Within PBEsol, Ta3Co7MoAl (P3m1) is found to have a formation enthalpy of -0.3 eV/atom.